Q: What does PBEsol give for rhombohedral Cd4 S6 Se1 Zn3 in No. 160?
A: The theoretical band-gap energy is 0.67 eV.